When tetragonal V3MoC4 (space group P4/mmm, No. 123) is calculated with r2SCAN, the volume is 9.3 Å3/atom. We ran HSE06 on monoclinic GeCu3O4 (space group Pc, No. 7) and found that its maximum local spin moment is 0.526 μ_B. When trigonal MnRe2O8 (manganese(II) perrhenate) (space group P-3m1, No. 164) (biaxial ε_∥ = +0.5%, (0001) plane) is calculated with HSE06 (remark: not the ground state), the calculated energy gap is 3.52 eV. When Sr2Bi2O2Se3 (space group C2/m) (+3% biaxial strain in the (001) plane, other dimensions held) is calculated with HSE06, the calculated energy gap is 1.72 eV.